DFT results

According to DD-RSH-CAM, the Pd_Hf defect in HZO in P2_1, no. 4 (ordered alloy) has a distance from the Pd atom to its nearest neighbour, O (charge -1) of 2.01 Å, a displacement of the Pd atom from the lattice site (charge -1) of 0.28 Å, a distance from the Pd atom to its nearest neighbour, O (charge -2) of 2.15 Å, a displacement of the Pd atom from the lattice site (charge -2) of 0.25 Å, a distance from the Pd atom to its nearest neighbour, O (charge -3) of 2.13 Å and a displacement of the Pd atom from the lattice site (charge -3) of 0.35 Å. At the r²SCAN level, Pd on Al's site in YAG (Y3Al5O12) in Ia-3d (on the 16a site with 6 O neighbours at a mean 1.92 Å) shows a distance from the Pd atom to its nearest neighbour, O (charge +1) of 2.00 Å, a displacement of the Pd atom from the lattice site (charge +1) of 0.00 Å, a distance from the Pd atom to its nearest neighbour, O (charge 0) of 2.03 Å, a displacement of the Pd atom from the lattice site (charge 0) of 0.00 Å, a distance from the Pd atom to its nearest neighbour, O (charge -1) of 2.19 Å and a displacement of the Pd atom from the lattice site (charge -1) of 0.00 Å. At the r²SCAN level, the Pd_Te defect in α-tellurium dioxide (remark: this charge state isn't settled) shows a distance from the Pd atom to its nearest neighbour, O (charge -3) of 2.09 Å, a displacement of the Pd atom from the lattice site (charge -3) of 0.73 Å, a distance from the Pd atom to its nearest neighbour, O (charge -4) of 2.07 Å and a displacement of the Pd atom from the lattice site (charge -4) of 1.05 Å.